## ordered In₀.₇₅Ga₀.₂₅Se₀.₇₅S₀.₂₅ (space group R3m, #160), V(Se) (q = 0) center (site 3 of 3), supercell of 32 atoms
r²SCANh results
theoretical widest DOS gap near the Fermi level EF: 1.051 eV
theoretical E_LUMO − E_HOMO: 1.051 eV

## Cs2Li2HfSe4 (space group C222), Sr substituting for Cs, 1 in 8
DFT-HSE06 results
theoretical widest DOS gap near the Fermi level EF: 2.920 eV
theoretical E_LUMO − E_HOMO: 0.270 eV
net magnetic moment of the simulation cell (spin only): 1 μ_B
largest single-site spin moment (m_max): 0.143 μ_B